Calculations on Re_3 on hydroxylated α-Al₂O₃(0001) (15.3 bridging OH nm⁻²) (lowest form found, unreacted with the surface) with PBEsol (remark: the same calculation in r2SCAN+rVV10 missed its lab check; may include a change of the surface itself) yield a detachment energy of one atom to an isolated adatom of 4.99 eV.